diamond cubic silicon, carbon interstitial (C$_{i}$), charge -1, spin 1/2, about Cs symmetry, nucleus: Si with 4 Si at 2.36 to 2.44 Å, 5.72 Å from the atom with the most spin
functional: hybrid DFT (HSE06)
remark: the isotropic part lacks core polarization
eigenvalue of A(²⁹Si) closest to zero: -70.0 MHz
intermediate-magnitude principal value of the ²⁹Si hyperfine tensor: -70.4 MHz
silicon-29 hyperfine interaction along the principal axis of strongest coupling: -81.7 MHz